DFT results

monoclinic Ga4In2Se3S3 (space group Cm, No. 8), freestanding sheet, 1 layer / HSE06@PBE (remark: doubtful) / ionization potential (IP): 6.49 eV
Cu2Sb-type MnAlGe (space group P4/nmm), (100) surface, 9.6 Å film / DFT (PBE) / E_vac − EF: 4.55 eV